DFT results

With r2SCAN+U, we obtain for NaLi2CrCl6 (C2/c, #15) an energy separation to the next valence band of the same spin of 0.19 eV. Calculations on Rb2Pt3NpS6 (Fmmm, #69) with r2SCAN+rVV10 yield an energy separation to the next valence band of the same spin of 0.00 eV. Calculations on Na2LiPuI6 (R3, #146) with r2SCAN+rVV10 yield an energy separation to the next valence band of the same spin of 0.15 eV and an energy offset to the valence-band maximum of the other spin channel of 0.88 eV. Calculations on K3CrRh2Se6 (C2/m, #12) with r2SCAN yield an energy separation to the next valence band of the same spin of 0.01 eV. Calculations on FePaGe2O8 (I-4m2, #119) with r2SCAN+U yield an energy separation to the next valence band of the same spin of 0.00 eV. With r2SCAN, we obtain for K3PuV2O8 (P-3m1) an energy separation to the next valence band of the same spin of 0.05 eV. With r2SCAN, we obtain for Ag3HfF9 (Cc, #9) an energy separation to the next valence band of the same spin of 0.03 eV. Calculations on Rb2HgF6 (Fm-3m, #225) with r2SCAN yield an energy separation to the next valence band of the same spin of 0.02 eV. Calculations on Ce6OsBr10 (P-1, #2) with r2SCAN+U yield an energy separation to the next valence band of the same spin of 0.20 eV. Calculations on LaRuSbO6 (P312, #149) with r2SCAN yield an energy separation to the next valence band of the same spin of 0.65 eV. Calculations on FePdTeO6 (C2, #5) with r2SCAN+U yield an energy separation to the next valence band of the same spin of 0.04 eV. Calculations on K3Fe2O4 (Fdd2, #43) with r2SCAN+U yield an energy separation to the next valence band of the same spin of 0.00 eV and an energy offset to the valence-band maximum of the other spin channel of 1.28 eV. Calculations on Tl3PaBr7 (Cm, #8) with r2SCAN+rVV10 yield an energy separation to the next valence band of the same spin of 1.52 eV and an energy offset to the valence-band maximum of the other spin channel of 1.56 eV. Calculations on Ba2Fe2AlF11 (P32, #145) with r2SCAN+U yield an energy separation to the next valence band of the same spin of 0.06 eV and an energy offset to the valence-band maximum of the other spin channel of 0.05 eV. With r2SCAN+U, we obtain for MnIn(BO3)2 (P-1, #2) an energy separation to the next valence band of the same spin of 0.67 eV. With r2SCAN+U, we obtain for NiCr3O6 (R3) an energy separation to the next valence band of the same spin of 0.00 eV. With r2SCAN, we obtain for Ba2Ru3O10 (C2/m, #12) an energy separation to the next valence band of the same spin of 0.31 eV. Calculations on Cu3Fe2(SeO3)6 (P21/c, #14) with r2SCAN+U yield an energy separation to the next valence band of the same spin of 0.00 eV. Calculations on K5IrO6 (C2/m, #12) with r2SCAN yield an energy separation to the next valence band of the same spin of 0.00 eV. With r2SCAN, we obtain for CmSi3N5 (P212121) an energy separation to the next valence band of the same spin of 0.02 eV. With r2SCAN+U, we obtain for CrNb3(PO4)6 (R3) an energy separation to the next valence band of the same spin of 0.00 eV and an energy offset to the valence-band maximum of the other spin channel of 0.80 eV. Calculations on Ba2NpAmO6 (Fm-3m) with r2SCAN yield an energy separation to the next valence band of the same spin of 0.21 eV. With r2SCAN, we obtain for Na5PuS5 (C2/m) an energy separation to the next valence band of the same spin of 0.00 eV. Calculations on EuHfO3 (Imma, #74) with r2SCAN yield an energy separation to the next valence band of the same spin of 0.00 eV.